First-principles data

Formula & Functional & Remark & 0 K bond dissociation energy [eV] \\
\hline
BBr + Br channel of gas-phase BBr$_2$ dissociation & PBE0-D3(BJ)//ωB97X-D3(BJ) & not checked against measurements & 3.09 \\
the gas-phase dissociation SiCl → Si + Cl & r2SCAN-D4//ωB97X-D3(BJ) & not checked against measurements & 4.45 \\